DFT (r2SCAN) run on amorphous ternary oxide containing gallium and zinc in a mole ratio of 1 to 2, Zn atom (bonded to 3 O; to 4 O without the defect; 2.01 Å from the defect) at an O vacancy (charge 0; the missing O was bonded to 1 Ga and 2 Zn; nearest metals Ga at 1.5 Å, Zn at 1.6 Å, Zn at 2.0 Å, Ga at 3.1 Å and Zn at 3.6 Å) (remark: not checked against measurements; a learned potential made the glass; with the core hole its sign may differ) finished: initial-state Zn 1s binding-energy shift (relative to its element's mean in the defect-free film) = 0.52 eV, initial-state Zn 1s binding-energy shift (relative to the same atom without the defect) = 0.90 eV
transition-state theory on rev-vdW-DF2//r²SCAN+rVV10 (no better than guessing on published processes) run on bare tungsten(110) versus amorphous SiO2, OH coverage 4.1 nm⁻², initial uptake of HfCl4 after the inhibitor acetic acid (100 Pa; a full layer wherever it stays), precursor at 10 Pa (remark: this method missed its lab check on sticking probabilities; first steps on ideal surfaces, not a film's selectivity; one patch of a glass that a learned potential made; the limits are for a further step that takes 1 s or no time; the slab has a lower form; this approach missed its lab check on selectivity; uptake on SiO2 may be too low; uptake on W(110) is rough) finished: lower limit of log10 of the uptake rate on W(110) over that on SiO2 (150 °C) = -20.1, upper limit of log10 of the uptake rate on W(110) over that on SiO2 (150 °C) = -12.7
r²SCAN+rVV10 run on Ru (0001), bare, tricarbonyl(1,3-cyclohexadiene)ruthenium adsorbed on a full inhibitor layer of bis(dimethylamino)dimethylsilane (bound by SiMe2(NMe2)2 → SiC6H17N2* + ½ H2; 1.9 per nm²), less one molecule per cell,, 1.57 nm² cell (remark: not checked against measurements) finished: molecular adsorption energy (negative if bound) = -3.84 eV
r²SCAN on HSE06 geometries run on diamond cubic elemental silicon in Fd-3m, interstitial oxygen complexed with a single vacancy, charge -1, spin 1/2, about C2v symmetry, nucleus: Si with 4 Si at 2.36 to 2.38 Å, 2.38 Å from the atom with the most spin, mean of 2 alike (remark: rough, as it's sensitive to the k-mesh; the isotropic part lacks core polarization) finished: isotropic ²⁹Si hyperfine coupling a = -26.5 MHz, axial ²⁹Si hyperfine coupling b (A∥ = a + 2b) = -4.23 MHz
DFT (r2SCAN) run on an extra Sr atom in hydrogenated amorphous silicon nitride (SiN:H) with 20% H, charge 0, mean over cells (remark: the glass is a bond-switching model; the guest binds to a flaw of the glass in some cells) finished: Bader charge of Sr (at the start of migration) = 1.60 e, net spin moment (at the start of migration) = 0 μB, distance from Sr to its nearest atom (at the start of migration) = 2.45 Å, strain energy of the glass (at the start of migration) = 5.18 eV
r²SCAN+rVV10 run on wurtzite AlN (0001) film sandwiched between short-circuited NiO2-terminated LaNiO3(001) electrodes, 8 cation planes thick, cubic perovskite LaNiO3 strained to fit the film, single domain, planes counted from the interface that the polarization points away from (remark: not checked against measurements; an electrode reconstructed; an interface reacted) finished: out-of-plane polar cation-anion offset in cation plane 1 = 1.99 Å, out-of-plane polar cation-anion offset in cation plane 2 = 0.59 Å, out-of-plane polar cation-anion offset in cation plane 3 = 0.59 Å, out-of-plane polar cation-anion offset in cation plane 4 = 0.59 Å, out-of-plane polar cation-anion offset in cation plane 5 = 0.59 Å, out-of-plane polar cation-anion offset in cation plane 6 = 0.59 Å
RPBE//rev-vdW-DF2 run on decomposition of Ir(CH2CHCH2)3* to Ir(CH2CHCH2)2(CH2CHCH)* + H* over Al/Ir-terminated IrAl(110) in the presence of coadsorbed CH2CHCH2 (2.8 nm⁻²), 1.79 nm² cell finished: energy of the transition state relative to the gas-phase reactant = 1.71 eV
harmonic transition-state theory on rev-vdW-DF2 run on the reaction MoCl4* + Al* → MoCl3* + AlCl* on Mo(321) (remark: this method missed its lab check on barriers; the barrier may be too low, as DFT didn't follow the whole path; a reactant or product has no intact minimum) finished: log10 of the forward rate constant in s⁻¹ (200 °C, per site at unit coverages) = 5.2, log10 of the forward rate constant in s⁻¹ (300 °C, per site at unit coverages) = 6.6, log10 of the forward rate constant in s⁻¹ (400 °C, per site at unit coverages) = 7.5
r²SCAN+rVV10 run on anatase TiO2 with 2 Al for Ti and 2 interstitial H in 8 formula units, lowest arrangement found, stress-free, space group P21 (remark: not checked against measurements) finished: effective coordination number of Al = 5.8, largest displacement of Al from its ideal site = 0.09 Å, largest displacement of O from its ideal site = 0.51 Å, mean bond length of H = 0.986 Å, shortest bond of H = 0.986 Å, effective coordination number of H = 1
LDA on r²SCAN+rVV10 geometries run on a free-standing (111) film of 5 cation layers cut from cubic P-43m ZrO2, with 2 H2O taken up on each face per 45 Å² cell (remark: the same calculation in r2SCAN+rVV10 missed its lab check; the film left that phase as it relaxed, and what it became depends on the search; the bare film was held to its symmetry) finished: energy change from the bare film (per H2O taken up, negative if favorable) = -1.567 eV
TASK on r²SCAN geometries run on F-43m GaAs containing 8.1×10²⁰ cm⁻³ of Zn_Ga defects (3.7% of Ga sites), periodic array of neutral dopants, at the undoped r2SCAN lattice, no spin-orbit coupling (remark: the same calculation in HSE06 missed its lab check) finished: rise of the absorption edge = 0.421 eV, optical effective mass of the holes = 0.409 m_e, unscreened plasma energy = 1.66 eV
rev-vdW-DF2//r²SCAN+rVV10 run on W (110), bare, reaction MoF6 → MoF6* (between the inhibitors) at a full inhibitor layer of acetylacetone (enol) (bound by Hacac → C5H7O2* + ½ H2; 2.7 per nm²), 1.48 nm² cell (remark: not checked against measurements; the adsorbed precursor is ionized, so this holds only at about one per cell; the inhibitors move aside, over an unknown barrier; the top may be a constrained point on the way into the layer) finished: activation barrier (from the adsorbed state) = 0.86 eV
CCSD(T)//PBE0-D3(BJ) run on the gas-phase reaction InCl(OH)2 → In(OH)2 + Cl (remark: not checked against measurements) finished: bond dissociation enthalpy at 298 K = 364.2 kJ/mol
HISS run on N on O's site in amorphous Ga-Zn oxide (Ga:Zn = 2:1), at an O site originally bonded to Ga at 1.89 Å, Ga at 1.93 Å, Ga at 1.96 Å, Fermi level at the conduction band minimum, against ½N2 and ½O2 (remark: a learned potential made the glass; not checked against measurements, and a related check on crystals missed; a single hole may be bound too weakly; one site in one model) finished: formation energy (charge 0) = 4.75 eV
scalar-relativistic LDA run on isolated neutral Nb–Os diatomic system, lowest electronic state found, relative to the separate atoms (remark: not checked against measurements; lacks spin-orbit coupling, which matters here) finished: interaction energy (1.8 Å apart) = -6.824 eV, interaction energy (2 Å apart) = -8.096 eV
transition-state theory on r²SCAN+rVV10 run on amorphous MoO3 with an OH density of 4.1 nm⁻², as a model of native Mo oxide, reaction O-H* + Mo(NMe2)4 → O-Mo(NMe2)3* + HNMe2 (Mo(NMe2)4 = tetrakis(dimethylamido)molybdenum), 1.46 nm² cell, gas at 10 Pa (remark: this method missed its lab check on sticking probabilities; a higher saddle may lie on the way; a structure isn't fully relaxed; an unconfirmed saddle; its electronic state is in doubt; one patch of a glass that a learned potential made) finished: log10 of the net rate per site in s⁻¹, ignoring competing reactions (150 °C) = 0.2, log10 of the net rate per site in s⁻¹, ignoring competing reactions (250 °C) = 2.4, log10 of the net rate per site in s⁻¹, ignoring competing reactions (350 °C) = 3.7, log10 of the net rate per site in s⁻¹, ignoring competing reactions (450 °C) = 4.0
a collision-limit estimate on ωB97M(2)//PBE0-D3(BJ) run on gas-phase reaction [In(OH)3]2 → 2 In(OH)3 (remark: not checked against measurements) finished: log10 of an upper bound on the high-pressure rate constant in s⁻¹ (200 °C) = -4.8, log10 of an upper bound on the high-pressure rate constant in s⁻¹ (300 °C) = -0.9, log10 of an upper bound on the high-pressure rate constant in s⁻¹ (400 °C) = 1.9
DFT (PBEsol) run on Sn3Ca in Pm-3m, r2SCAN structure (remark: the lattice has imaginary phonons at 295 K in one or more functionals) finished: mean Fermi velocity = 9.95 ×10⁵ m/s
DFT (PBEsol) run on tetragonal (P42/nmc) HfO2 co-doped with 3.12 at.% Y and 3.12 at.% Nb (cation basis), stress-free, one quasi-random Hf30YNbO64 cell (remark: not checked against measurements) finished: mean optical permittivity = 5.21
LAK on r²SCAN geometries run on amorphous ternary oxide containing indium and gallium in a mole ratio of 1 to 1, H atom (neighbours Ga at 1.60 Å (which has 3 O), In at 1.97 Å (5 O); nearest O at 2.50 and 2.60 Å) at an O vacancy holding one H (charge +1; as H on metal; the missing O was bonded to 1 In and 2 Ga; nearest metals Ga at 1.8 Å, In at 2.0 Å, Ga at 2.7 Å, Ga at 3.0 Å and In at 3.2 Å) (remark: such values missed their lab check, which had only other elements; a learned potential made the glass) finished: quadrupole coupling C_Q of ²H = 0.080 MHz, field-gradient asymmetry η = 0.27
dielectric-dependent range-separated hybrid r²SCAN run on B interstitial within a freestanding 2H-MoTe2 monolayer (remark: such values missed their lab check) finished: transition level above valence band (+1/0) = 0.83 eV, transition level below conduction band (+1/0) = 1.07 eV, transition level relative to the vacuum level (+1/0) = -4.57 eV, transition level above valence band (0/-1) = 1.29 eV, transition level below conduction band (0/-1) = 0.61 eV, transition level relative to the vacuum level (0/-1) = -4.10 eV
hybrid DFT (HSE06) run on interstitial H near the a-Al2O3/a-InGa3Zn2O8 interface, 0.6 Å into the amorphous Al2O3 from interface 1, bonded to 1 O at charge +1, bonded to 2 O at charge -1 (remark: one site in one model; the H stays a proton, with its electrons on the stack's own atoms; this method missed its lab check) finished: effective correlation energy U (charge 0) = -3.20 eV
r²SCAN+rVV10 run on polar orthorhombic Hf0.5Zr0.5O2 (space group 29) with a cation-site Ge fraction of 6.25%, clamped to the polar phase's (001) plane at -2% biaxial strain, in its own lowest orientation, one quasi-random Hf15Zr15Ge2O64 cell finished: effective coordination number of Ge = 5.7, mean bond length of Ge = 1.925 Å, effective coordination number of Hf = 6.5, mean bond length of Hf = 2.120 Å, effective coordination number of Zr = 6.5, mean bond length of Zr = 2.140 Å
transition-state theory on ωB97M-V//r²SCAN+rVV10 run on amorphous SiO2 surface with an OH density of 4.1 nm⁻², reaction O-H* + Ru(cymene)(chd) → O-Ru(chd)(cymene·H)* (Ru(cymene)(chd) = (1,3-cyclohexadiene)(p-cymene)ruthenium) at a full inhibitor layer of (dimethylamino)trimethylsilane (bound by SiMe3(NMe2) + H* → SiC3H9* + C2H7N; 2.8 per nm²), less one molecule per cell,, 1.45 nm² cell, gas at 10 Pa (remark: not checked against measurements; one patch of a glass that a learned potential made; the product can fall back, so it assumes a further step that takes 1 s; the slab has a lower form; with estimated vibrations) finished: log10 of the net rate per site in s⁻¹, ignoring competing reactions (150 °C) = -22.3, log10 of the net rate per site in s⁻¹, ignoring competing reactions (250 °C) = -19.9, log10 of the net rate per site in s⁻¹, ignoring competing reactions (350 °C) = -19.3
DD-r²SCAN + one-dimensional multiphonon theory with HSE06 coupling run on InGaZnO4 in P2/m, interstitial H next to interstitial O, with its cations ordered, net spin 1 μB at charge 0 and 0 μB at charge -1 (remark: one charge is never the lowest (negative U); the carrier changes its orbital on the way; such values missed their lab check badly, and real capture can be far faster) finished: direct multiphonon capture cross-section at 300 K (electron capture at charge 0) = 1.4e-15 cm²
transition-state theory on r²SCAN+rVV10 run on bixbyite-structure In2O3(111) fluorinated to 3.4 F per nm², ligand transfer F* + HI → I* + HF, which hands I to a top In atom (originally bonded to 3 O and 3 F), 1.78 nm² cell (remark: this method missed its lab check on barriers) finished: log10 of the rate of crossing the barrier in s⁻¹ (from the gas at 1 Torr, per free site, 150 °C) = -0.7, log10 of the rate of crossing the barrier in s⁻¹ (from the gas at 1 Torr, per free site, 250 °C) = -0.1, log10 of the rate of crossing the barrier in s⁻¹ (from the gas at 1 Torr, per free site, 350 °C) = 0.3, log10 of the rate constant of crossing the barrier in s⁻¹ (from the adsorbed state, 150 °C) = 5.8, log10 of the rate constant of crossing the barrier in s⁻¹ (from the adsorbed state, 250 °C) = 7.0, log10 of the rate constant of crossing the barrier in s⁻¹ (from the adsorbed state, 350 °C) = 7.8
DFT (PBEsol) run on Ta2Se in P4/nmm, r2SCAN structure (remark: without dispersion, so weakly bound layers or chains may lie too far apart) finished: ballistic conductance per area (across the (001) plane) = 0.233 ×10¹⁵ S/m², ballistic conductance per area (across the (100) plane) = 0.382 ×10¹⁵ S/m², ballistic conductance per area (across the (110) plane) = 0.353 ×10¹⁵ S/m², ballistic conductance per area (across the (101) plane) = 0.374 ×10¹⁵ S/m², ballistic conductance per area (across the (111) plane) = 0.354 ×10¹⁵ S/m²
RPBE//PBE0-D3(BJ) run on the gas-phase reaction SiF(CH3)3 → Si(CH2)(CH3)2 + HF (remark: not checked against measurements) finished: reaction enthalpy at 298 K = 325.6 kJ/mol
DFT (r2SCAN) run on beryllia in P6_3mc, I3 (T2) fault on the (0001) plane, repeated every 52 Å (remark: not checked against measurements) finished: calculated band gap without the fault = 8.557 eV
DFT (r2SCAN) run on Al segregant at the N-terminated Ru(0001)/TiN(111) coincidence interface, substituting on the most compressed Ru site, one solute atom per 1.01 nm², matched at 16:13 surface cells, rotated by 13.9°, TiN strained by 0.3% and 0.3% (remark: not checked against measurements; an idealized interface, with no sites tried inside the TiN) finished: segregation energy from a substitutional site in bulk Ru (negative if bound) = -0.77 eV
ωB97M-V/SMD//B3LYP-D4 with 12 explicit outer waters run on ligand exchange [Bi(H2O)8]³⁺ + F⁻ → [BiF(H2O)7]²⁺ + H2O in water (remark: this method missed its lab check; the method's mean absolute error on like measurements is 1.8 log units) finished: log10 of the binding constant at 25 °C = 4.4, standard Gibbs energy of reaction at 25 °C = -25.0 kJ/mol
r²SCAN ΔSCF run on ordered Hf0.5Zr0.5O2 in Pc, zirconium-site vacancy complexed with a fluorine dopant on an oxygen site, polar orthorhombic phase, Hf and Zr in alternate (001) planes, charge -1, on the O site with 2 Hf at 2.04 to 2.13 Å and 1 Zr at 2.17 Å, atom: F with 2 Hf at 2.06 to 2.13 Å and 3 O at 2.61 to 2.66 Å, part of the defect (remark: such values missed their lab check, which had only other elements) finished: core-level F 1s binding-energy shift (relative to F on O's site at charge +1) = -1.05 eV, initial-state part of the F 1s shift (relative to F on O's site at charge +1) = -1.10 eV, final-state (screening) part of the F 1s shift (relative to F on O's site at charge +1) = 0.05 eV